| Crystal | Space group | System | Method | Remark | Result |
|---|---|---|---|---|---|
| Al2 Ca1 Se4 | Cccm | neutral Al(i) center, 28-atom cell | r2SCAN+D3(BJ) | doubtful | total spin magnetic moment of the cell 0.500 μB; maximum atom-resolved spin moment 0.174 μB |
| YSeF (yttrium selenide fluoride) | P63/mmc | Bi(Se) center, 1 in 18 | optB88-vdW | - | total spin magnetic moment of the cell 1 μB; maximum atom-resolved spin moment 0.466 μB |
| Al2 Ca1 Mg2 N4 | Cm | neutral V(Mg) center (3-fold site), 27-atom cell | PBEsol+SOC | - | total spin magnetic moment of the cell 2 μB; maximum atom-resolved spin moment 0.350 μB; magnitude of the largest atomic orbital magnetic moment 0.001 μB |
| Ba1 Mn1 O8 S2 | R-3 | H(O) center (3-fold site), 1 in 32 | PBEsol | - | total spin magnetic moment of the cell 19 μB; maximum atom-resolved spin moment 4.344 μB |
| H2 O2 Sr1 | Pnma | K(Sr) center, 1 in 8 | rSCAN | - | total spin magnetic moment of the cell 1 μB; maximum atom-resolved spin moment 0.199 μB |
| Fe1 Na2 Se2 | Ibam | neutral V(Na) center, 30-atom cell | TASK | not the ground state | total spin magnetic moment of the cell 25 μB; maximum atom-resolved spin moment 3.667 μB |
| cryolite (trisodium hexafluoroaluminate) | - | neutral V(F) center (site 3 of 3), 40-atom cell | r2SCAN | - | total spin magnetic moment of the cell 1 μB; maximum atom-resolved spin moment 0.055 μB |
| Ba1 Cl2 O6 | Fdd2 | F(O) center (site 2 of 3), 1 in 24 | r2SCAN+D3(BJ) | - | total spin magnetic moment of the cell 1 μB; maximum atom-resolved spin moment 0.235 μB |
| Fe4IrCoGe2 | P-4m2 | As substituting for Ge, 1 in 8 | r2SCAN+rVV10 | doubtful | total spin magnetic moment of the cell 45.36 μB |
| GeCu2O4 | Fddd | W substituting for Cu, 1 in 8 | r2SCAN | doubtful: the moment doesn't fit the electron count, so bands are partly filled on this k-mesh | total spin magnetic moment of the cell 1.231 μB; maximum atom-resolved spin moment 0.668 μB |
| TlSe-type In0.5Ga0.5Te | I4/mcm | Fe(Ga) center, 1 in 8 | PBEsol | doubtful: the moment doesn't fit the electron count, so bands are partly filled on this k-mesh | total spin magnetic moment of the cell 4.186 μB; maximum atom-resolved spin moment 3.139 μB |
| zinc-blende mercury(II) selenide | F-43m | W(Hg) center, 1 in 16 | PBEsol | doubtful: the moment doesn't fit the electron count, so bands are partly filled on this k-mesh | total spin magnetic moment of the cell 0.963 μB; maximum atom-resolved spin moment 0.492 μB |